DFT results

| Crystal | Symmetry | Case | Method | Remark | Change in rigid work of separation per P atom relative to the pure crystal [eV] | Maximum traction under rigid separation (estimated at the r2SCAN peak-traction opening) [GPa] | Relative change in cohesive strength vs. the pure crystal (estimated at the r2SCAN peak-stress separation) [%] |
|---|---|---|---|---|---|---|---|
| N1 Ti1 | Fm-3m | (100) cleavage through a layer of substitutional P on N sites, areal density of P 2.79 per nm² (1 every 4 planar primitive cells), neutral cell, cut across a 2.12 Å interlayer gap, mixed Ti/N termination on each face | RPBE on rescaled r²SCAN geometries | not checked against measurements | -1.09 | 22.6 | -16.0 |